DFT results

* Rh7Zr in Fm-3m: r2SCAN atomic volume 14.4 Å³ per atom
* NiSbTe in P2_13: r2SCAN+rVV10 ρ 8.14 g cm⁻³, energy relative to competing phases 25 meV/atom, cohesive energy 3.63 eV/atom, N(EF) 0.46 per eV per atom